* wurtzite aluminum nitride (P63mc), substitutional calcium on the aluminum site adjacent to substitutional germanium on the aluminum site, charge +1, spin 1/2, about C1 symmetry, nucleus: N with 4 Al at 1.86 to 1.91 Å, 2.78 Å from the atom with the most spin: DD-PBE0 on HSE06 geometries ¹⁴N isotropic hyperfine coupling constant 3.94 MHz, axial part b of the ¹⁴N hyperfine interaction (A∥ = a_iso + 2b) 3.20 MHz, e²Qq/h (¹⁴N) -0.10 MHz, N↑ − N↓ in the atom's Voronoi cell 0.055 electrons
* wurtzite gallium(III) nitride, substitutional indium on the gallium site adjacent to a gallium vacancy defect, charge -1, spin 1, about Cs symmetry, nucleus: N with 2 Ga at 1.85 Å and 1 In at 2.04 Å, 3.3 Å from the atom with the most spin: hybrid DFT (HSE06) ¹⁴N isotropic hyperfine coupling constant 7.92 MHz, axial part b of the ¹⁴N hyperfine interaction (A∥ = a_iso + 2b) 2.46 MHz, e²Qq/h (¹⁴N) -1.34 MHz, electric field gradient asymmetry parameter 0.12, N↑ − N↓ in the atom's Voronoi cell 0.104 electrons, s-orbital spin population in the atom's PAW sphere 0.007 electrons
* h-boron nitride (P63/mmc), substitutional aluminum on the boron site adjacent to substitutional silicon on the boron site, at the measured lattice, charge 0, spin 1/2, about C1 symmetry, nucleus: N with 3 B at 1.44 to 1.45 Å, 3.12 Å from the atom with the most spin: DD-PBE0 on HSE06 geometries ¹⁴N isotropic hyperfine coupling constant 11.6 MHz, axial part b of the ¹⁴N hyperfine interaction (A∥ = a_iso + 2b) 2.44 MHz, e²Qq/h (¹⁴N) -0.12 MHz, N↑ − N↓ in the atom's Voronoi cell 0.058 electrons
* β-silicon nitride (P63/m), substitutional carbon on the silicon site adjacent to substitutional titanium on the silicon site, charge -1, spin 1/2, about Cs symmetry, nucleus: N with 2 Si at 1.67 to 1.68 Å and 1 Ti at 1.93 Å, 1.93 Å from the atom with the most spin, mean of 2 alike: r2SCAN on HSE06 geometries (remark: in a test radical the isotropic part was over 25% off the all-electron value) ¹⁴N isotropic hyperfine coupling constant -3.28 MHz, axial part b of the ¹⁴N hyperfine interaction (A∥ = a_iso + 2b) -0.58 MHz